According to r2SCAN+rVV10, the (100) surface of Hg2TiTe4 (I-4) (remark: perhaps lowered by a distortion) has a specific surface energy of 0.2 J/m2.
At the DFT-r2SCAN level, Ni8Zn3Ga3Sn10 (R3m, #160) shows a V/N of 18 Å^3/atom.
At the DFT-r2SCAN level, HfNi3 (P63/mmc, #194) shows a vF (rms) of 3.02 10⁵ m/s, an intraband plasma frequency for a-axis polarisation of 2.17 eV, a plasma energy along the b direction of 2.17 eV and a Drude plasma frequency for E ∥ c of 2.95 eV.
At the DFT-r2SCAN level, Hf4ON (P21/c) shows a magnetic moment of 0.0 Bohr magnetons per atom.